cubic RhNi3 (#221) | optPBE-vdW | density of states within about 0.4 eV of the Fermi energy 1.688 states/eV per atom | spin polarisation in the vicinity of the Fermi level -37.36 % | largest atomic spin magnetic moment 0.673 μB